Computed values

ScGeSbTe4 (space group P1, no. 1)
functional: DFT (LDA)
calculated electronic gap between occupied and empty levels: 0.117 eV

beta-magnesium molybdate (space group C2/m, no. 12), Cu replacing Mg (Cu_Mg) (site 1 of 2), 1-in-4 replacement
functional: r2SCANh
calculated electronic gap between occupied and empty levels: 2.466 eV
net magnetic moment of the simulation cell (spin only): 1 μB
maximum site-projected spin moment: 0.779 μB

magnesium oxide (space group P3m1, no. 156), N replacing O (N_O) (site 4 of 6), 1-in-24 replacement
functional: DD-RSH-CAM
calculated electronic gap between occupied and empty levels: 4.994 eV
net magnetic moment of the simulation cell (spin only): 1 μB
maximum site-projected spin moment: 0.712 μB

zirconium germanate (space group C2/c, no. 15), In replacing Ge (In_Ge), 1-in-4 replacement
functional: DD-r2SCANH
calculated electronic gap between occupied and empty levels: 0.000 eV
net magnetic moment of the simulation cell (spin only): 1 μB
maximum site-projected spin moment: 0.177 μB

InSiTe3 (space group P-31m, no. 162), Lu replacing In (Lu_In), 1-in-6 replacement
functional: DFT (LDA)
calculated electronic gap between occupied and empty levels: 0.152 eV

orthorhombic perovskite scandium chromite, neutral Cr vacancy (V_Cr), supercell size: 40 atoms
functional: hybrid DFT (HSE06)
remark: not the ground state
calculated electronic gap between occupied and empty levels: 1.265 eV
net magnetic moment of the simulation cell (spin only): 18 μB
maximum site-projected spin moment: 2.592 μB

Zn6MgS7 (space group R3m, no. 160), As replacing S (As_S) (site 7 of 7), 1-in-21 replacement
functional: MS-PBEl
remark: doubtful
calculated electronic gap between occupied and empty levels: 0.300 eV

Nb5Ta3P8 (space group Amm2, no. 38), neutral P vacancy (V_P) (site 3 of 6), supercell size: 32 atoms
functional: BEEF-vdW
calculated electronic gap between occupied and empty levels: 0.000 eV

TlSe-type GaInTe2 (space group I4/mcm, no. 140)
functional: HSEsol
calculated electronic gap between occupied and empty levels: 0.037 eV

stannite Cu2ZnGeS4 (space group I-42m), Mo substituting for Cu, 1 in 10
functional: DFT (PBEsol)
calculated electronic gap between occupied and empty levels: 0.000 eV

PtSrPoO6 (space group P312, no. 149), neutral Ar interstitial (Ar_i), supercell size: 27 atoms
functional: DFT (PBEsol)
calculated electronic gap between occupied and empty levels: 0.699 eV

VNb4Ta2N7 (space group P-6m2, no. 187), S replacing N (S_N) (site 4 of 4), x_S = 3.57%
functional: DFT (r2SCAN)
calculated electronic gap between occupied and empty levels: 0.000 eV

orthorhombic barium disilicide, vanadium replacing Si (site 2 of 3), 1-in-16 replacement
functional: DFT (r2SCAN)
calculated electronic gap between occupied and empty levels: 0.000 eV

Ge2Si5 (space group Cm, no. 8), neutral Ge vacancy (V_Ge) (site 1 of 4), supercell size: 42 atoms
functional: DFT (PBEsol)
remark: doubtful: it relaxed to a cell whose proportions differ from the given one's by over 8%
calculated electronic gap between occupied and empty levels: 0.000 eV

In4NP3 (space group R3m, no. 160)
functional: PBEsol+D3
calculated electronic gap between occupied and empty levels: 0.000 eV

CaTi2O4-type magnesium aluminate, Ag replacing Mg (Ag_Mg), 1-in-10 replacement
functional: evGW0@r2SCAN
calculated electronic gap between occupied and empty levels: 3.659 eV